DFT results

gaseous CoCp(CNMe)⁺ (quartet, cation of: (cyclopentadienyl)(methyl isocyanide)cobalt) was studied in ωB97X-D3(BJ), where its minimum center–ligand bond length r(Co–C) equals 2.005 angstrom, its max. central atom-ligand distance d(Co-C) equals 2.250 angstrom and its carbon–cobalt–cyclopentadienyl angle equals 144 degrees.
Within PBE0-D3(BJ), gaseous Co(C2Me2)(CO)2(NO) (C2Me2: 2-butyne) is found to have a d_min(Co-C), central atom to ligand of 1.782 angstrom, a r_max(Co–C), central atom to ligand of 2.129 angstrom, a r(Co-N) between the central atom and the ligand of 1.686 angstrom, a q(Co) of the central atom, IAO of 0.77 e and a q_Bader(Co), central atom of 0.72 e.
gaseous CoCp(CO)(CNMe) (CNMe: methyl isocyanide) was studied in PBE0-D3(BJ), where its d_min(Co-C), central atom to ligand equals 1.712 angstrom, its r_max(Co–C), central atom to ligand equals 2.100 angstrom, its q(Co) of the central atom, IAO equals 0.64 e and its q_Bader(Co), central atom equals 0.60 e.
gaseous Co(CO)2(NO)(NH3)⁺ (doublet, cation of: amminedicarbonyl(nitrosyl)cobalt) was studied in ωB97X-D3(BJ), where its minimum center–ligand bond length r(Co–C) equals 1.937 angstrom, its max. central atom-ligand distance d(Co-C) equals 1.965 angstrom, its minimum center–ligand bond length r(Co–N) equals 1.822 angstrom, its max. central atom-ligand distance d(Co-N) equals 2.093 angstrom, its angle C-Co-C equals 98 degrees and its θ_min(C–Co–N) equals 100 degrees.
gaseous Co(EtCp)H (name: (ethylcyclopentadienyl)hydridocobalt) was studied in ωB97X-D3(BJ), where its minimum center–ligand bond length r(Co–C) equals 2.184 angstrom, its max. central atom-ligand distance d(Co-C) equals 2.298 angstrom, its Co–H distance (center to ligand) equals 1.577 angstrom and its EtCp-Co-H angle equals 147 degrees.
gaseous CoCp(PH3)⁻ (doublet, anion of: (cyclopentadienyl)(phosphine)cobalt) was studied in ωB97X-D3(BJ), where its minimum center–ligand bond length r(Co–C) equals 2.146 angstrom, its max. central atom-ligand distance d(Co-C) equals 2.377 angstrom, its distance between the cobalt and phosphorus atoms equals 2.005 angstrom and its Cp(centroid)–Co–P angle equals 160 degrees.
gaseous CoCp(C2H4)2 was studied in PBE0-D3(BJ), where its d_min(Co-C), central atom to ligand equals 2.006 angstrom, its r_max(Co–C), central atom to ligand equals 2.092 angstrom, its q(Co) of the central atom, IAO equals 0.87 e and its q_Bader(Co), central atom equals 0.67 e.
Within ωB97X-D3(BJ), gaseous CoCp(CO)2 (name: dicarbonyl(cyclopentadienyl)cobalt) is found to have a minimum center–ligand bond length r(Co–C) of 1.749 angstrom, a max. central atom-ligand distance d(Co-C) of 2.109 angstrom, an angle C-Co-C of 94 degrees and a carbon–cobalt–cyclopentadienyl angle of 133 degrees.
Within ωB97X-D3(BJ), gaseous CoMe(CO)⁺ (quartet, cation of: carbonyl(methyl)cobalt) is found to have a minimum center–ligand bond length r(Co–C) of 1.928 angstrom, a max. central atom-ligand distance d(Co-C) of 2.066 angstrom and an angle C-Co-C of 136 degrees.
Within ωB97X-D3(BJ), gaseous Co(allyl)(CO)⁻ (doublet, anion of: (allyl)(carbonyl)cobalt) is found to have a minimum center–ligand bond length r(Co–C) of 1.704 angstrom, a max. central atom-ligand distance d(Co-C) of 2.164 angstrom and a C-Co-allyl angle of 166 degrees.
Within ωB97X-D3(BJ), gaseous Co(CO)2(NO)(CNMe)⁺ (doublet, cation of: dicarbonyl(methyl isocyanide)(nitrosyl)cobalt) is found to have a minimum center–ligand bond length r(Co–C) of 1.949 angstrom, a max. central atom-ligand distance d(Co-C) of 2.010 angstrom, a Co–N distance (center to ligand) of 1.814 angstrom, a minimum C-Co-C angle of 98 degrees, a widest C–Co–C angle of 103 degrees and a θ_min(C–Co–N) of 100 degrees.